{"compound": "K3NbO4", "space_group": "I4/mmm", "method": "PBEsol", "remark": "doubtful", "hole effective mass (harmonic mean over directions) [m0]": 0.609}
{"compound": "NaKO", "space_group": "R3m", "method": "PBEsol", "m_e* [m0]": 0.35}